We ran LAK ΔSCF on r2SCAN geometries on an O atom (neighbours Ga at 1.83 Å (which has 4 O), Zn at 1.97 Å (5 O), In at 2.05 Å (5 O); 3.6 Å from the defect) at an O vacancy (charge 0; the missing O was bonded to 2 Ga and 2 Zn; nearest metals Ga at 1.3 Å, Zn at 1.8 Å, Zn at 2.0 Å, Ga at 2.4 Å and Ga at 3.2 Å) in amorphous phase of In-Ga-Zn-O with 1:2:1 cation stoichiometry (remark: not checked against measurements; a learned potential made the glass; includes a lasting rearrangement of the glass) and found that its core-level O 1s binding-energy shift (relative to its element's mean in the defect-free film) is 0.22 eV.

We ran HSE06 ΔSCF on r2SCAN geometries on an O atom (of a hydroxyl; neighbours In at 2.09 Å (which has 5 O), In at 2.18 Å (5 O); H at 0.968 Å; 0.97 Å from the defect) at interstitial H (charge +1; as a hydroxyl; nearest metals In at 2.5 Å, In at 2.6 Å, Ga at 2.9 Å, In at 3.2 Å and In at 3.5 Å) in low-density amorphous structure of InGaZnO4 at 5.53 grams per cubic centimetre (remark: a learned potential made the glass; without the cell's charged background, about 0.2 eV higher per unit of positive charge) and found that its core-level O 1s binding-energy shift (relative to its element's mean in the defect-free film) is 1.71 eV.

We ran HSE06 ΔSCF on an O atom (bonded to 2 Zn at 1.97 to 2.04 Å, 1 Hf at 2.09 Å and 1 In at 2.17 Å; 2.1 Å from the defect's centre; 1.2 Å into the amorphous In3GaZn2O8 from the interface) at an O vacancy with added NH (charge +6; 0.7 Å into the amorphous In3GaZn2O8 from the interface) in a stack of bilayer of a-HfO2 on top of a-In3GaZn2O8 (remark: atoms' shifts narrowly missed their lab check; one small model of the interface; includes a wider rearrangement of the stack; atoms move off their sites; the passivant doesn't stay bonded at the defect; a lower structure may be missing) and found that its core-level O 1s binding-energy shift (relative to the same atom without the defect) is 0.93 eV.

We ran HSE06 ΔSCF on an O atom (bonded to 3 Zn at 1.96 to 2.04 Å and 1 In at 2.14 Å; 2.9 Å from the defect's centre; 2.8 Å into the amorphous InGaZn4O7 from the interface) at an O vacancy with added N (charge 0; spin moment 1 μB; 2.2 Å into the amorphous InGaZn4O7 from the interface) in a stack of bilayer of a-Al2O3 on top of a-InGaZn4O7 (remark: atoms' shifts narrowly missed their lab check; one small model of the interface; the mean of any spin-split line) and found that its core-level O 1s binding-energy shift (relative to the same atom without the defect) is -0.03 eV.

When an O atom (bonded to O and 3 Ti of the surface) of adsorbed atomic O on hydroxylated anatase TiO2(001) at a terminal OH coverage of 4.7 nm⁻² (at a coverage of 0.78/nm²) is calculated with HSE06 ΔSCF on r2SCAN+rVV10 geometries (remark: not checked against measurements; the real surface's full reconstruction is left out; a bond of the surface opens; less sure, as electrons probably drifted into a level that the hole pulls down), the core-level O 1s binding-energy shift (relative to O bonded to 2 H in gaseous H2O) is -1.41 eV.

When an O atom (bonded to 2 Si at 1.60 to 1.64 Å with an angle of 133°; 5.9 Å from the defect's centre; 2.5 Å into the amorphous SiO2 from the interface) at an O vacancy (charge 0; 3.4 Å into the amorphous SiO2 from the interface) in a stack of amorphous SiO2 with a monoclinic HfO2(001) overlayer is calculated with PBEsol ΔSCF on HSE06 geometries (remark: atoms' shifts narrowly missed their lab check; one small model of the interface), the core-level O 1s binding-energy shift (relative to the same atom without the defect) is 0.00 eV, the initial-state part of the O 1s shift (relative to the same atom without the defect) is -0.01 eV and the final-state (screening) part of the O 1s shift (relative to the same atom without the defect) is 0.01 eV.

We ran PBEsol ΔSCF on HSE06 geometries on an O atom (bonded to 1 Si at 1.63 Å, 1 Hf at 2.08 Å and 1 Zr at 2.34 Å; 3.2 Å from the defect's centre; at the interface) at an O vacancy with added F (charge 0; spin moment 1 μB; 0.7 Å into the orthorhombic Hf0.5Zr0.5O2 from the interface) in a stack of orthorhombic Hf0.5Zr0.5O2(100)/amorphous SiO2 stack (remark: atoms' shifts narrowly missed their lab check; one small model of the interface; the alloy is an ordered stand-in; the mean of any spin-split line) and found that its core-level O 1s binding-energy shift (relative to the mean line inside the orthorhombic Hf0.5Zr0.5O2 without the defect) is 0.47 eV.

We ran HSE06 ΔSCF on r2SCAN geometries on an O atom (neighbours Zn at 1.93 Å (which has 4 O), Zn at 1.98 Å (4 O), Zn at 1.99 Å (3 O), Zn at 2.23 Å (4 O); 3.94 Å from the defect) at an O vacancy (charge +2; the missing O was bonded to 4 Zn; nearest metals Zn at 2.0 Å, Zn at 2.2 Å, Zn at 2.6 Å, Zn at 2.9 Å and Zn at 3.3 Å) in amorphous oxide of Ga and Zn in the atomic ratio 1:5 (remark: not checked against measurements; a learned potential made the glass; without the cell's charged background, about 0.2 eV higher per unit of positive charge) and found that its core-level O 1s binding-energy shift (relative to its element's mean in the defect-free film) is 0.41 eV.

We ran HSE06 ΔSCF on an O atom (bonded to 3 Al at 1.78 to 1.80 Å; 2.3 Å from the defect's centre; 2.8 Å into the amorphous Al2O3 from the interface) at an O vacancy (charge +1; spin moment 1 μB; 2.6 Å into the amorphous Al2O3 from the interface) in a stack of bilayer of a-Al2O3 on top of a-SiO2 (remark: atoms' shifts narrowly missed their lab check; one small model of the interface; the mean of any spin-split line; not converged with the cell's size) and found that its core-level O 1s binding-energy shift (relative to the same atom without the defect) is 0.74 eV.

When an O atom (bonded to H and O, and to Al of the surface) of intact adsorbed H2O2 on am-Al2O3 with a surface F concentration of 7.2 at./nm² (at a coverage of 0.90/nm²) is calculated with r2SCAN ΔSCF on r2SCAN+rVV10 geometries (remark: not checked against measurements; one small patch, and a learned potential made the glass; the surface is metastable, as it has a lower form; a bond of the surface opens; less sure, as electrons probably drifted into a level that the hole pulls down), the core-level O 1s binding-energy shift (relative to O bonded to H and O in gaseous H2O2) is 1.47 eV and the final-state (screening) part of the O 1s shift (relative to O bonded to H and O in gaseous H2O2) is -1.32 eV.

We ran PBEsol ΔSCF on HSE06 geometries on an O atom (bonded to 2 Al at 1.73 to 1.76 Å with an angle of 115°; 3.3 Å from the defect's centre; 4.7 Å into the amorphous Al2O3 from the other interface) at an O vacancy (charge 0; 5.2 Å into the amorphous Al2O3 from the interface) in a stack of bilayer of a-ZrO2 on top of a-Al2O3 (remark: atoms' shifts narrowly missed their lab check; one small model of the interface) and found that its core-level O 1s binding-energy shift (relative to the same atom without the defect) is -0.06 eV, its initial-state part of the O 1s shift (relative to the same atom without the defect) is -0.01 eV and its final-state (screening) part of the O 1s shift (relative to the same atom without the defect) is -0.05 eV.

When an O atom (neighbours Ga at 1.88 Å (which has 5 O), Zn at 1.91 Å (4 O), Zn at 1.98 Å (5 O), Zn at 2.34 Å (5 O)) in amorphous oxide of Ga and Zn in the atomic ratio 1:1 (melt-quench model no. 4, without defects) is calculated with LAK ΔSCF on r2SCAN geometries (remark: not checked against measurements; a learned potential made the glass), the core-level O 1s binding-energy shift (relative to its element's mean in the defect-free film) is -0.34 eV.

When a niobium–fluorine defect pair (Nb(Hf)–F(i)) in monoclinic HfO2 (charge 0, atom: O with 1 Nb at 1.95 Å and 2 Hf at 2.11 to 2.15 Å, 1.9 Å from the defect) is calculated with r2SCAN ΔSCF (remark: such values missed their lab check), the core-level O 1s binding-energy shift (relative to the same site in the perfect crystal) is 0.33 eV, the core-level O 1s binding-energy shift (relative to the mean over O's sites in the perfect crystal) is 0.09 eV, the initial-state part of the O 1s shift (relative to the same site in the perfect crystal) is 0.55 eV and the final-state (screening) part of the O 1s shift (relative to the same site in the perfect crystal) is -0.22 eV.

We ran HSE06 ΔSCF on r2SCAN geometries on the O atom (of those within 4 Å) whose 1s level changes most at an O vacancy holding one H (charge -1; with two electrons trapped on metals) in amorphous oxide of Ga and Zn in the atomic ratio 2:1 (remark: not checked against measurements; a learned potential made the glass; without the cell's charged background, about 0.2 eV higher per unit of positive charge; some sites may ionize in a larger cell; some sites include a lasting rearrangement of the glass) and found that its core-level O 1s binding-energy shift (relative to its element's mean in the defect-free film, mean over the 4 sites where it's bonded to 1 Ga and 2 Zn) is -0.91 eV.

We ran LAK ΔSCF on r2SCAN geometries on an O atom (neighbours In at 2.05 Å (which has 4 O), Ga at 2.16 Å (5 O), In at 2.19 Å (5 O), In at 2.53 Å (6 O)) in amorphous oxide of In and Ga in the atomic ratio 2:1 (melt-quench model no. 6, without defects) (remark: not checked against measurements; a learned potential made the glass) and found that its core-level O 1s binding-energy shift (relative to its element's mean in the defect-free film) is 0.08 eV.

When an O atom (of a hydroxyl; neighbours In at 2.19 Å (which has 6 O), In at 2.24 Å (6 O), In at 2.48 Å (6 O); H at 0.979 Å; 0.98 Å from the defect) at interstitial H (charge +1; as a hydroxyl; nearest metals In at 2.5 Å, In at 2.7 Å, In at 2.9 Å, In at 3.0 Å and In at 3.1 Å) in amorphous oxide of In and Ga in the atomic ratio 3:1 is calculated with LAK ΔSCF on r2SCAN geometries (remark: a learned potential made the glass; without the cell's charged background, about 0.2 eV higher per unit of positive charge), the core-level O 1s binding-energy shift (relative to its element's mean in the defect-free film) is 1.90 eV.

When an O atom (bonded to 1 B at 1.36 Å and 1 Si at 1.70 Å with an angle of 135°; bonded to the added B; 0.2 Å into the Si from the interface) at a Si dangling bond (backed by two Si and one O) with B in place of the Si (charge 0; 0.9 Å into the Si from the interface) in a stack of HfO2 film on the Si(001) substrate is calculated with PBEsol ΔSCF on HSE06 geometries (remark: atoms' shifts narrowly missed their lab check; one small model of the interface; includes this model's interface dipole), the core-level O 1s binding-energy shift (relative to the mean line inside the amorphous HfO2 without the defect) is 1.24 eV, the initial-state part of the O 1s shift (relative to the mean line inside the amorphous HfO2 without the defect) is 1.26 eV and the final-state (screening) part of the O 1s shift (relative to the mean line inside the amorphous HfO2 without the defect) is -0.02 eV.

We ran LAK ΔSCF on r2SCAN geometries on an O atom (neighbours Ga at 1.98 Å (which has 5 O), In at 2.11 Å (5 O), In at 2.20 Å (6 O), In at 2.32 Å (6 O)) in amorphous In-Ga-Zn oxide (In:Ga:Zn = 2:1:1) (defect-free, quenched sample 8) (remark: not checked against measurements; a learned potential made the glass) and found that its core-level O 1s binding-energy shift (relative to its element's mean in the defect-free film) is 0.06 eV.

We ran PBEsol ΔSCF on r2SCAN geometries on a carbon–lanthanum defect pair (C(O)–La(Zr)) in monoclinic ZrO2 (charge -1, on the O site with 4 Zr at 2.15 to 2.27 Å, atom: O with 2 Zr at 1.99 to 2.10 Å and 1 La at 2.32 Å, 2.3 Å from the defect) (remark: such values missed their lab check) and found that its core-level O 1s binding-energy shift (relative to the same site in the perfect crystal) is -0.56 eV and its core-level O 1s binding-energy shift (relative to the mean over O's sites in the perfect crystal) is -0.79 eV.

When an O atom (bonded to 2 Si at 1.60 to 1.66 Å with an angle of 136°; 3.3 Å from the defect's centre; 0.6 Å into the Si from the interface) at a Si dangling bond (backed by three Si, a model of the Pb1 centre) with P in place of the Si (charge 0; 0.6 Å into the Si from the interface) in a stack of SiO2 film on the Si(001) substrate is calculated with HSE06 ΔSCF (remark: atoms' shifts narrowly missed their lab check; one small model of the interface; includes this model's interface dipole), the core-level O 1s binding-energy shift (relative to the mean line inside the amorphous SiO2 without the defect) is -1.47 eV.

We ran HSE06 ΔSCF on an O atom (bonded to 1 H at 0.99 Å, 1 Zn at 2.01 Å and 1 In at 2.10 Å; bonded to the added H; 5.0 Å into the amorphous InGaZn4O7 from the interface) at Hf on Zn's site with added H (charge +3; 3.5 Å into the amorphous InGaZn4O7 from the interface) in a stack of bilayer of a-HfO2 on top of a-InGaZn4O7 (remark: atoms' shifts narrowly missed their lab check; one small model of the interface; includes a wider rearrangement of the stack) and found that its core-level O 1s binding-energy shift (relative to the same atom without the defect) is 1.55 eV.

When an O atom (neighbours Ga at 1.91 Å (which has 4 O), Ga at 2.04 Å (5 O), In at 2.20 Å (6 O); 3.63 Å from the defect) at interstitial H (charge -1; as H on metal; nearest metals Ga at 1.7 Å, In at 2.1 Å, Ga at 2.5 Å, Ga at 3.1 Å and Ga at 3.4 Å) in amorphous oxide of In and Ga in the atomic ratio 1:2 is calculated with HSE06 ΔSCF on r2SCAN geometries (remark: not checked against measurements; a learned potential made the glass; usually not the lowest form at this charge; without the cell's charged background, about 0.2 eV higher per unit of positive charge), the core-level O 1s binding-energy shift (relative to its element's mean in the defect-free film) is -0.88 eV.

When an O atom (bonded to 2 Si at 1.62 to 1.65 Å with an angle of 118°; 4.5 Å from the defect's centre; 0.5 Å into the amorphous SiO2 from the interface) at an O vacancy (charge 0; 1.7 Å into the amorphous SiO2 from the interface) in a stack of SiO2 on a 4H-SiC(11-20) substrate is calculated with PBEsol ΔSCF on HSE06 geometries (remark: atoms' shifts narrowly missed their lab check; one small model of the interface), the core-level O 1s binding-energy shift (relative to the mean line inside the amorphous SiO2 without the defect) is -0.75 eV, the initial-state part of the O 1s shift (relative to the mean line inside the amorphous SiO2 without the defect) is 0.05 eV and the final-state (screening) part of the O 1s shift (relative to the mean line inside the amorphous SiO2 without the defect) is -0.80 eV.

When an O atom (in O2; bonded to O, and to Ga of the surface; accepting an H bond from N) of reacted O3 (split into H2NO (with NH2 from the slab, with no bond to the surface) and O2 (on Ga)) on (10-10) surface of GaN with one NH2 group bound to each outermost gallium atom and one hydrogen atom to each outermost nitrogen atom (at a coverage of 1.01/nm²) is calculated with HSE06 ΔSCF on r2SCAN+rVV10 geometries (remark: not checked against measurements; other products may be lower), the core-level O 1s binding-energy shift (relative to O bonded to O in gaseous O3) is -5.65 eV.

When an aluminum–tantalum defect pair (Al(Zr)–Ta(Hf)) in HfZrO4 (Pc, monoclinic) (polar orthorhombic phase, Hf and Zr in alternate (001) planes, charge -2, atom: O with 1 Al at 1.92 Å, 1 Ta at 1.98 Å and 1 Zr at 2.21 Å, 1.9 Å from the defect) is calculated with PBEsol ΔSCF on r2SCAN geometries (remark: such values missed their lab check), the core-level O 1s binding-energy shift (relative to the same site in the perfect crystal) is 0.02 eV and the core-level O 1s binding-energy shift (relative to the mean over O's sites in the perfect crystal) is -0.20 eV.

When an O atom (neighbours In at 2.14 Å (which has 5 O), In at 2.17 Å (6 O), In at 2.19 Å (5 O), In at 2.25 Å (5 O); 2.91 Å from the defect) at an O vacancy (charge +2; the missing O was bonded to 2 In and 2 Zn; nearest metals Zn at 2.0 Å, In at 2.2 Å, Zn at 2.3 Å, In at 2.4 Å and In at 3.6 Å) in amorphous oxide of In and Zn in the atomic ratio 2:1 is calculated with HSE06 ΔSCF on r2SCAN geometries (remark: not checked against measurements; a learned potential made the glass; includes a lasting rearrangement of the glass; without the cell's charged background, about 0.2 eV higher per unit of positive charge), the core-level O 1s binding-energy shift (relative to its element's mean in the defect-free film) is 0.73 eV.

When an O atom (in a molecule with no bond to the surface; bonded to C; accepting an H bond from N) of intact adsorbed acetic acid on amorphous Si3N4 (NH2: 4.3 nm⁻², NH: 4.3 nm⁻²) (at a coverage of 0.86/nm²) is calculated with PBEsol ΔSCF on r2SCAN+rVV10 geometries (remark: not checked against measurements; one small patch, and a learned potential made the glass; the surface is metastable, as it has a lower form), the core-level O 1s binding-energy shift (relative to O bonded to C in gaseous AcOH) is -2.29 eV.

We ran r2SCAN ΔSCF on Zr on La's site next to a vacancy of La in hexagonal La2O3 (P-3m1) (charge -2, atom: O with 1 Zr at 2.08 Å and 3 La at 2.48 to 2.92 Å, 2.1 Å from the defect) (remark: such values missed their lab check) and found that its core-level O 1s binding-energy shift (relative to the same site in the perfect crystal) is -0.04 eV, its core-level O 1s binding-energy shift (relative to the mean over O's sites in the perfect crystal) is -0.31 eV, its initial-state part of the O 1s shift (relative to the same site in the perfect crystal) is -0.23 eV and its final-state (screening) part of the O 1s shift (relative to the same site in the perfect crystal) is 0.19 eV.

We ran r2SCAN ΔSCF on an O atom (neighbours Zn at 1.95 Å (which has 4 O), Zn at 1.99 Å (4 O), In at 2.11 Å (5 O), Zn at 2.21 Å (5 O); 3.24 Å from the defect) at an O vacancy holding one H (charge -1; as H on metal; the missing O was bonded to 1 In and 2 Zn; nearest metals Zn at 1.8 Å, In at 2.4 Å, Zn at 2.4 Å, In at 3.4 Å and Zn at 3.7 Å) in amorphous oxide of In and Zn in the atomic ratio 1:1 (remark: not checked against measurements; a learned potential made the glass; it may ionize in a larger cell; metals trap two of the electrons, and in HSE06 such forms are almost never as stable as charge +1; without the cell's charged background, about 0.2 eV higher per unit of positive charge) and found that its core-level O 1s binding-energy shift (relative to its element's mean in the defect-free film) is -0.34 eV.

When O on S's site next to W on Mo's site in 2H-MoS2 (P63/mmc) (2H polytype, at the measured lattice, charge 0, atom: O with 1 W at 2.05 Å and 2 Mo at 2.08 Å, part of the defect) is calculated with r2SCAN ΔSCF (remark: such values missed their lab check), the core-level O 1s binding-energy shift (relative to O on S's site at charge 0) is 0.12 eV, the initial-state part of the O 1s shift (relative to O on S's site at charge 0) is 0.05 eV and the final-state (screening) part of the O 1s shift (relative to O on S's site at charge 0) is 0.07 eV.

We ran r2SCAN ΔSCF on an O atom (of a hydroxyl; neighbours Ga at 1.85 Å (which has 4 O), In at 2.12 Å (6 O); H at 1.019 Å; 1.02 Å from the defect) at interstitial H (charge +1; as a hydroxyl; nearest metals Ga at 2.4 Å, Ga at 2.5 Å, In at 2.5 Å, Ga at 2.7 Å and Ga at 3.3 Å) in amorphous oxide of In and Ga in the atomic ratio 1:5 (remark: a learned potential made the glass; without the cell's charged background, about 0.2 eV higher per unit of positive charge) and found that its core-level O 1s binding-energy shift (relative to its element's mean in the defect-free film) is 0.69 eV.

When an O atom (bonded to 3 Ir of the surface) of the adsorbed product of the step RuO4 → RuO3* + O* on clean Ir(111) (at a coverage of 0.98/nm²) is calculated with r2SCAN ΔSCF on r2SCAN+rVV10 geometries (remark: not checked against measurements; the product may have lower forms), the core-level O 1s binding-energy shift (relative to O bonded to Ru in gaseous RuO4, after adding the adsorbate-free surface's work function) is -3.67 eV, the initial-state part of the O 1s shift (relative to O bonded to Ru in gaseous RuO4, after adding the adsorbate-free surface's work function) is -0.16 eV and the final-state (screening) part of the O 1s shift (relative to O bonded to Ru in gaseous RuO4, after adding the adsorbate-free surface's work function) is -3.51 eV.